formula, system, theory, remark, C_Q (e²qQ/h) of ¹⁷O [MHz], electric field gradient asymmetry parameter
a-InGaZnO₄ (cooling rate 270 K/ps), "O atom (bonded to 1 In and 2 Ga at 1.82 to 2.30 Å), no defects, quench #8", r2SCAN meta-GGA, such values missed their lab check; a learned potential made the glass, 5.50, 0.79